AlIrO4 (aluminum iridium oxide) (Cmmm) was studied in DFT (r2SCAN), where its mean Bader basin volume (Al) equals 3.3 Å³, its mean Bader basin volume (Ir) equals 11.0 Å³ and its mean Bader basin volume (O) equals 11.2 Å³.
the Nb-V-W-Mo compound NbVWMo3 (P21/m) was studied in DFT (r2SCAN), where its mean Bader basin volume (Nb) equals 15.5 Å³, its mean Bader basin volume (V) equals 11.5 Å³, its mean Bader basin volume (W) equals 17.2 Å³ and its mean Bader basin volume (Mo) equals 16.6 Å³.
the Ti-Fe-Co compound Ti6FeCo5 (Cmmm) was studied in DFT (r2SCAN), where its mean Bader basin volume (Ti) equals 9.9 Å³, its mean Bader basin volume (Fe) equals 16.8 Å³ and its mean Bader basin volume (Co) equals 16.7 Å³.
Fr4Br3Cl (Pm-3m) was studied in r2SCAN+rVV10, where its mean Bader basin volume (Fr) equals 46.1 Å³, its mean Bader basin volume (Br) equals 47.4 Å³ and its mean Bader basin volume (Cl) equals 42.9 Å³.
Y6Cu11O24 (P-1) was studied in DFT (r2SCAN), where its mean Bader basin volume (Y) equals 11.9 Å³, its mean Bader basin volume (Cu) equals 9.2 Å³ and its mean Bader basin volume (O) equals 11.7 Å³.
the Y-Cu-Al compound YCu2Al2 (I4/mmm) was studied in DFT (r2SCAN), where its mean Bader basin volume (Y) equals 15.9 Å³, its mean Bader basin volume (Cu) equals 23.6 Å³ and its mean Bader basin volume (Al) equals 11.1 Å³.
Within DFT (r2SCAN), Cu15Al4Si (copper aluminum silicide) (P4/mmm) is found to have a mean Bader basin volume (Cu) of 13.2 Å³, a mean Bader basin volume (Al) of 7.2 Å³ and a mean Bader basin volume (Si) of 13.4 Å³.
elpasolite Cs2NaBiF6 (Fm-3m) was studied in DFT (r2SCAN), where its mean Bader basin volume (Cs) equals 33.6 Å³, its mean Bader basin volume (Na) equals 8.1 Å³, its mean Bader basin volume (Bi) equals 16.8 Å³ and its mean Bader basin volume (F) equals 16.6 Å³.
Within r2SCAN+rVV10, the Sr-In-Bi compound Sr3In2Bi3 (Cmcm) is found to have a mean Bader basin volume (Sr) of 22.1 Å³, a mean Bader basin volume (In) of 34.4 Å³ and a mean Bader basin volume (Bi) of 44.8 Å³.
Within DFT (r2SCAN), the Pt-Au-Zn compound PtAu2Zn4 (Cmmm) is found to have a mean Bader basin volume (Pt) of 21.1 Å³, a mean Bader basin volume (Au) of 20.6 Å³ and a mean Bader basin volume (Zn) of 12.9 Å³.
FrSrAs (P4/nmm) was studied in r2SCAN+rVV10, where its mean Bader basin volume (Fr) equals 48.6 Å³, its mean Bader basin volume (Sr) equals 22.1 Å³ and its mean Bader basin volume (As) equals 53.0 Å³.
Within DFT (r2SCAN), HfZrCo4B4 (hafnium zirconium cobalt boride) (P4/mmm) is found to have a mean Bader basin volume (Hf) of 11.5 Å³, a mean Bader basin volume (Zr) of 11.7 Å³, a mean Bader basin volume (Co) of 10.5 Å³ and a mean Bader basin volume (B) of 9.0 Å³.
Within DFT (r2SCAN), Ra2BiScO6 (radium bismuth scandium oxide) (Fm-3m) is found to have a mean Bader basin volume (Ra) of 24.8 Å³, a mean Bader basin volume (Bi) of 12.1 Å³, a mean Bader basin volume (Sc) of 8.4 Å³ and a mean Bader basin volume (O) of 13.7 Å³.
DyTiGe (dysprosium titanium germanide) (P4/nmm) was studied in DFT (r2SCAN), where its mean Bader basin volume (Dy) equals 18.8 Å³, its mean Bader basin volume (Ti) equals 14.4 Å³ and its mean Bader basin volume (Ge) equals 29.6 Å³.
K2CuCr2O8·2H2O (P-1) was studied in r2SCAN+U, where its mean Bader basin volume (K) equals 18.4 Å³, its mean Bader basin volume (Cu) equals 9.4 Å³, its mean Bader basin volume (Cr) equals 7.3 Å³, its mean Bader basin volume (O) equals 16.3 Å³ and its mean Bader basin volume (H) equals 1.7 Å³.
Within DFT (r2SCAN), the Pd-Pt-Au compound Pd12Pt3Au (P4/mmm) is found to have a mean Bader basin volume (Pd) of 14.6 Å³, a mean Bader basin volume (Pt) of 16.9 Å³ and a mean Bader basin volume (Au) of 17.2 Å³.